DFT results

Calculations on the (B_Si–Cl_C) defect complex in 4H-SiC (4H polytype, charge -1, spin 1/2, on the hexagonal site of C and the quasi-cubic site of Si, about C1 symmetry, nucleus: Si with 4 C at 1.88 to 1.90 Å, 2.67 Å from the atom with the most spin) with PBEsol on HSE06 geometries (remark: the isotropic part lacks core polarization) yield an isotropic ²⁹Si hyperfine coupling a of -11.9 MHz and an axial ²⁹Si hyperfine coupling b (A∥ = a + 2b) of -1.75 MHz.